DFT results

Q: What does PET-OMat-S (machine-learned potential) give for kesterite Cu2ZnGeS4 (I-4)?
A: The energy of formation is -0.46 eV per atom.

Q: What does SCAN give for GaInSc2N4 (P2/m, no. 10) (remark: doubtful: it includes the strain energy of another functional's geometry)?
A: The energy of formation is -1.06 eV per atom.

Q: What does DFT-LDA give for ZrGa2In (P4/mmm)?
A: The energy of formation is -0.41 eV per atom.

Q: What does DFT-LDA give for Mg3PBr3 (Pm-3m, no. 221)?
A: The energy of formation is -1.46 eV per atom.

Q: What does DFT-LDA give for Be2Si2P3As (C2, no. 5)?
A: The energy of formation is -0.35 eV per atom.

Task: estimate the DFT (r2SCAN) result for Pb4Hg2Se3Te3 (Cm) (remark: doubtful: it includes the strain energy of another functional's geometry).
Answer: energy of formation -0.37 eV per atom

Q: What does DFT (r2SCAN) give for WNbTa2O6 (R3, no. 146)?
A: The energy of formation is -2.12 eV per atom.

Task: estimate the DFT (PBEsol) result for Pb3Ge2Si (Imm2, no. 44).
Answer: energy of formation 0.28 eV per atom

Q: What does PBEsol+D3(BJ) give for AuLi (Pmma) (remark: doubtful)?
A: The energy of formation is -0.54 eV per atom.

Q: What does PET-OMAD-S+D3(BJ) (machine-learned potential) give for YCsSe2 (P-3m1, no. 164)?
A: The energy of formation is -1.76 eV per atom.

Task: estimate the AM05 result for NbTl3S4 (I-43m, no. 217) (remark: doubtful: it includes the strain energy of another functional's geometry).
Answer: energy of formation -0.58 eV per atom

Q: What does hybrid DFT (HSE06) give for HgAg2GeSe4 (I-42m, no. 121)?
A: The energy of formation is -0.14 eV per atom.

Task: estimate the PET-OMat-S (machine-learned potential) result for Al2Ga2Ca2Se7S (Pm, no. 6).
Answer: energy of formation -1.06 eV per atom

Task: estimate the DFT (PBEsol) result for AlPt (C2/m, no. 12).
Answer: energy of formation -0.98 eV per atom
In the lab, AlPt (P213) shows a formation enthalpy of -47.95 kcal/mol, or -1.04 eV/atom (298 K).

Task: estimate the DFT-LDA result for Ti2NbGeSi5 (C2).
Answer: energy of formation -0.62 eV per atom

Q: What does SCAN+rVV10 give for NbAlBa2O6 (P4/mmm, no. 123)?
A: The energy of formation is -3.31 eV per atom.

Q: What does DFT (r2SCAN) give for Ga2AlCd3Sb3Te3 (Cm, no. 8)?
A: The energy of formation is -0.37 eV per atom.

Task: estimate the DFT-LDA result for RuHfZr4 (P4/mmm, no. 123).
Answer: energy of formation -0.20 eV per atom

Q: What does AM05 give for Zn3AsBr3 (Pm, no. 6) (remark: doubtful: it includes the strain energy of another functional's geometry)?
A: The energy of formation is -0.62 eV per atom.

Q: What does OFR2 give for SnAlV6 (Pm-3, no. 200) (remark: doubtful: it includes the strain energy of another functional's geometry)?
A: The energy of formation is -0.11 eV per atom.

Q: What does DFT (r2SCAN) give for SnRh6W (P4/mmm, no. 123)?
A: The energy of formation is -0.32 eV per atom.

Q: What does MS2 give for RhIrMo2 (P4/mmm, no. 123)?
A: The energy of formation is -0.26 eV per atom.

Task: estimate the vdW-DF2 result for KTaN2 (I-42d).
Answer: energy of formation -1.15 eV per atom

Task: estimate the optB88-vdW result for ScGe2SbTe5 (Cm, no. 8).
Answer: energy of formation -0.41 eV per atom

Q: What does DFT-LDA give for Al4SrBaO8 (P-31m, no. 162)?
A: The energy of formation is -3.43 eV per atom.

Task: estimate the DFT (r2SCAN) result for ZnHg2CdTe3S (Pm, no. 6).
Answer: energy of formation -0.38 eV per atom

Q: What does PBEsol+D3 give for MgAs4 (P2_1/c, no. 14)?
A: The energy of formation is -0.19 eV per atom.
As measured, MgAs4 (P41212) has a formation enthalpy of -126 kJ/mol (298 K).

Task: estimate the DFT (r2SCAN) result for In5P3Sb2 (Imm2, no. 44).
Answer: energy of formation -0.29 eV per atom

Q: What does OFR2 give for AlCaSr2 (P4/mmm, no. 123)?
A: The energy of formation is -0.08 eV per atom.

Q: What does WC give for GaTi2LaC (P4/mmm, no. 123) (remark: doubtful: it includes the strain energy of another functional's geometry)?
A: The energy of formation is -0.22 eV per atom.

Q: What does WC give for AlWTi2 (P4/mmm, no. 123)?
A: The energy of formation is -0.29 eV per atom.

Task: estimate the DFT (PBEsol) result for InCd2KTe3Se (Cm, no. 8).
Answer: energy of formation -0.49 eV per atom